Ga dangling bond (backed by three N) with Ge in place of the Ga near the interface of SiO2 on the polar faces of GaN, 0.7 Å into the GaN from interface 1, the Ga face, (0001), of GaN against SiO2 by HSE06 (remark: one site in one model; this method missed its lab check) => isotropic hyperfine coupling constant A_iso of the 73Ge nucleus with the most spin density, charge state +1 -481.2 MHz
reaction Ru(cod)(CO)2* → Ru(CO)2* + cod* on Ru(0001), cod: 1,5-cyclooctadiene by RPBE//rev-vdW-DF2 (remark: this method puts whole depositions too far uphill) => reaction energy with each species adsorbed separately 0.77 eV